Simulation summary

Q: What does r2SCAN give for SnAu2Pd5 (I4/mmm, #139)?
A: The single-crystal elastic constant C11 is 223 GPa, the single-crystal elastic constant C12 is 119 GPa, the single-crystal elastic constant C13 is 157 GPa, the single-crystal elastic constant C33 is 203 GPa, the single-crystal elastic constant C44 is 82.7 GPa and the single-crystal elastic constant C66 is 38.4 GPa.

Q: What does r2SCAN+rVV10 give for PtCs4P2S8 (P-1, #2)?
A: The single-crystal elastic constant C45 is 0.3 GPa, the single-crystal elastic constant C46 is -0.2 GPa and the single-crystal elastic constant C56 is -1.6 GPa.

Q: What does r2SCAN give for Ta3LaO9 (Pnma, #62)?
A: The single-crystal elastic constant C11 is 346 GPa, the single-crystal elastic constant C12 is 127 GPa, the single-crystal elastic constant C13 is 151 GPa, the single-crystal elastic constant C22 is 442 GPa, the single-crystal elastic constant C23 is 37.7 GPa and the single-crystal elastic constant C33 is 306 GPa.

Task: estimate the r2SCAN result for V2Zn4O9 (P21, #4).
Answer: single-crystal elastic constant C11 156 GPa, single-crystal elastic constant C12 82.4 GPa, single-crystal elastic constant C13 92.6 GPa, single-crystal elastic constant C22 155 GPa, single-crystal elastic constant C23 87.6 GPa and single-crystal elastic constant C33 180 GPa

Q: What does r2SCAN give for PrHF10B2 (P21/m, #11)?
A: The single-crystal elastic constant C11 is 54.9 GPa, the single-crystal elastic constant C12 is 27.2 GPa, the single-crystal elastic constant C13 is 30.0 GPa, the single-crystal elastic constant C22 is 76.1 GPa, the single-crystal elastic constant C23 is 41.4 GPa and the single-crystal elastic constant C33 is 58.5 GPa.

Task: estimate the r2SCAN result for Na2Ge2S5 (Cmcm).
Answer: single-crystal elastic constant C11 34.6 GPa, single-crystal elastic constant C12 18.7 GPa, single-crystal elastic constant C13 10.7 GPa, single-crystal elastic constant C22 29.4 GPa, single-crystal elastic constant C23 9.0 GPa and single-crystal elastic constant C33 41.5 GPa

Q: What does r2SCAN give for La2O6Se (C2/c, #15)?
A: The single-crystal elastic constant C44 is 66.5 GPa, the single-crystal elastic constant C55 is 41.4 GPa, the single-crystal elastic constant C66 is 41.3 GPa, the single-crystal elastic constant C15 is -12.6 GPa, the single-crystal elastic constant C25 is 6.6 GPa and the single-crystal elastic constant C35 is 8.2 GPa.

Task: estimate the r2SCAN+U result for Ni2CrSnO6 (R3).
Answer: single-crystal elastic constant C15 0.6 GPa

Q: What does r2SCAN give for CoTi2Zr2 (C2/m, #12)?
A: The single-crystal elastic constant C11 is 171 GPa, the single-crystal elastic constant C12 is 68.3 GPa, the single-crystal elastic constant C13 is 90.2 GPa, the single-crystal elastic constant C22 is 169 GPa, the single-crystal elastic constant C23 is 81.8 GPa and the single-crystal elastic constant C33 is 146 GPa.

Q: What does r2SCAN+rVV10 give for PtY4Te2S (P2/m, #10)?
A: The single-crystal elastic constant C46 is 16.0 GPa.

Q: What does r2SCAN give for Zr2Mn4Al3C3 (C2/c)?
A: The single-crystal elastic constant C44 is 116 GPa, the single-crystal elastic constant C55 is 118 GPa, the single-crystal elastic constant C66 is 123 GPa, the single-crystal elastic constant C15 is 1.4 GPa, the single-crystal elastic constant C25 is -2.3 GPa and the single-crystal elastic constant C35 is -1.8 GPa.

Q: What does r2SCAN give for cubic perovskite NiCaH3?
A: The single-crystal elastic constant C11 is 178 GPa, the single-crystal elastic constant C12 is 62.6 GPa and the single-crystal elastic constant C44 is 62.5 GPa.

Q: What does r2SCAN give for ordered Ta0.5Nb0.5Co (P21/m, #11)?
A: The single-crystal elastic constant C11 is 344 GPa, the single-crystal elastic constant C12 is 149 GPa, the single-crystal elastic constant C13 is 134 GPa, the single-crystal elastic constant C22 is 307 GPa, the single-crystal elastic constant C23 is 171 GPa and the single-crystal elastic constant C33 is 283 GPa.

Q: What does r2SCAN give for ZnPd6Fe2 (Fmmm, #69)?
A: The single-crystal elastic constant C11 is 230 GPa, the single-crystal elastic constant C12 is 165 GPa, the single-crystal elastic constant C13 is 111 GPa, the single-crystal elastic constant C22 is 195 GPa, the single-crystal elastic constant C23 is 161 GPa and the single-crystal elastic constant C33 is 232 GPa.

Task: estimate the r2SCAN result for ZnHf4N2 (Cmcm, #63).
Answer: single-crystal elastic constant C44 105 GPa, single-crystal elastic constant C55 137 GPa and single-crystal elastic constant C66 159 GPa

Task: estimate the r2SCAN result for defect chalcopyrite Ga2ZnS4 (I-4, #82).
Answer: single-crystal elastic constant C16 0.9 GPa

Task: estimate the r2SCAN result for SnBaO3 (P21/c, #14).
Answer: single-crystal elastic constant C44 48.8 GPa, single-crystal elastic constant C55 69.1 GPa, single-crystal elastic constant C66 59.7 GPa, single-crystal elastic constant C15 -4.2 GPa, single-crystal elastic constant C25 -19.9 GPa and single-crystal elastic constant C35 1.7 GPa

Task: estimate the r2SCAN result for Zn2Rh3Ru (P4/mmm, #123).
Answer: single-crystal elastic constant C11 391 GPa, single-crystal elastic constant C12 114 GPa, single-crystal elastic constant C13 196 GPa, single-crystal elastic constant C33 246 GPa, single-crystal elastic constant C44 146 GPa and single-crystal elastic constant C66 111 GPa

Q: What does r2SCAN give for Zn2Mg3Ba (C2/m, #12)?
A: The single-crystal elastic constant C11 is 45.7 GPa, the single-crystal elastic constant C12 is 29.3 GPa, the single-crystal elastic constant C13 is 27.7 GPa, the single-crystal elastic constant C22 is 55.5 GPa, the single-crystal elastic constant C23 is 21.4 GPa and the single-crystal elastic constant C33 is 54.7 GPa.

Q: What does r2SCAN give for Y5Co2Sb (Fmmm)?
A: The single-crystal elastic constant C11 is 111 GPa, the single-crystal elastic constant C12 is 37.7 GPa, the single-crystal elastic constant C13 is 49.7 GPa, the single-crystal elastic constant C22 is 89.4 GPa, the single-crystal elastic constant C23 is 53.0 GPa and the single-crystal elastic constant C33 is 71.3 GPa.

Task: estimate the r2SCAN+rVV10 result for Ba2P2S6 (P21/c, #14).
Answer: single-crystal elastic constant C11 54.8 GPa, single-crystal elastic constant C12 18.5 GPa, single-crystal elastic constant C13 26.0 GPa, single-crystal elastic constant C22 28.7 GPa, single-crystal elastic constant C23 25.0 GPa and single-crystal elastic constant C33 56.2 GPa

Task: estimate the r2SCAN result for CuPdSr (P-6m2, #187).
Answer: single-crystal elastic constant C11 114 GPa, single-crystal elastic constant C12 64.4 GPa, single-crystal elastic constant C13 37.4 GPa, single-crystal elastic constant C33 70.4 GPa and single-crystal elastic constant C44 25.6 GPa

Q: What does r2SCAN give for GaIrU (P-62m, #189)?
A: The single-crystal elastic constant C11 is 208 GPa, the single-crystal elastic constant C12 is 88.7 GPa, the single-crystal elastic constant C13 is 132 GPa, the single-crystal elastic constant C33 is 245 GPa and the single-crystal elastic constant C44 is 62.2 GPa.

Q: What does r2SCAN give for Cr2MnGeSe6 (R3, #146)?
A: The single-crystal elastic constant C11 is 126 GPa, the single-crystal elastic constant C12 is 49.5 GPa, the single-crystal elastic constant C13 is 50.8 GPa, the single-crystal elastic constant C33 is 117 GPa, the single-crystal elastic constant C44 is 44.7 GPa and the single-crystal elastic constant C14 is -5.0 GPa.

Task: estimate the r2SCAN result for AlNiSi (F-43m, #216).
Answer: single-crystal elastic constant C11 230 GPa, single-crystal elastic constant C12 116 GPa and single-crystal elastic constant C44 79.2 GPa

Q: What does r2SCAN+U give for Fe4La3CaO12 (Pm, #6)?
A: The single-crystal elastic constant C46 is -3.4 GPa.

Q: What does r2SCAN give for Pd2Ni2TiZrHfAs4 (Pm, #6)?
A: The single-crystal elastic constant C44 is 71.0 GPa, the single-crystal elastic constant C55 is 61.7 GPa, the single-crystal elastic constant C66 is 74.1 GPa, the single-crystal elastic constant C15 is -3.8 GPa, the single-crystal elastic constant C25 is 3.4 GPa and the single-crystal elastic constant C35 is -9.6 GPa.

Task: estimate the r2SCAN+rVV10 result for TaCuRb2Se4 (Fddd, #70).
Answer: single-crystal elastic constant C11 71.2 GPa, single-crystal elastic constant C12 16.6 GPa, single-crystal elastic constant C13 11.5 GPa, single-crystal elastic constant C22 28.3 GPa, single-crystal elastic constant C23 10.2 GPa and single-crystal elastic constant C33 33.3 GPa

Task: estimate the r2SCAN result for ZrTi2Ge (Cmcm).
Answer: single-crystal elastic constant C44 81.6 GPa, single-crystal elastic constant C55 106 GPa and single-crystal elastic constant C66 84.3 GPa

Task: estimate the r2SCAN result for RhPd2Te4 (C2/m, #12).
Answer: single-crystal elastic constant C11 132 GPa, single-crystal elastic constant C12 71.7 GPa, single-crystal elastic constant C13 57.8 GPa, single-crystal elastic constant C22 142 GPa, single-crystal elastic constant C23 76.3 GPa and single-crystal elastic constant C33 136 GPa

Task: estimate the r2SCAN result for Sn4PtNiCa2 (Amm2, #38).
Answer: single-crystal elastic constant C44 29.0 GPa, single-crystal elastic constant C55 19.5 GPa and single-crystal elastic constant C66 57.0 GPa

Task: estimate the r2SCAN result for Na2OsO5 (Cc).
Answer: single-crystal elastic constant C44 12.1 GPa, single-crystal elastic constant C55 13.0 GPa, single-crystal elastic constant C66 17.1 GPa, single-crystal elastic constant C15 13.1 GPa, single-crystal elastic constant C25 3.9 GPa and single-crystal elastic constant C35 -0.8 GPa